Simulation summary

B11 AuTi (space group #129), calcium atom occupying a titanium lattice site, 1 in 16 by r2SCAN meta-GGA -> lattice constant a 3.364 Å, lattice constant c 6.084 Å, mean distance from the doped site to its 14 nearest neighbours 3.072 Å, change in volume per atom 2.284 %
SrZnBiH (space group P3m1) by r2SCAN meta-GGA -> lattice constant a 4.526 Å, lattice constant c 5.082 Å
Au3Mg5 (space group #193), lithium atom occupying a magnesium lattice site (8-fold site), 1 in 20 by r2SCAN meta-GGA -> lattice constant a 7.953 Å, lattice constant c 5.537 Å, mean distance from the doped site to its 8 nearest neighbours 2.780 Å, change in volume per atom -1.238 %
Al3Ga3InSb7 (space group #1) by r2SCAN meta-GGA -> lattice constant a 4.394 Å, lattice constant b 6.201 Å, lattice constant c 15.85 Å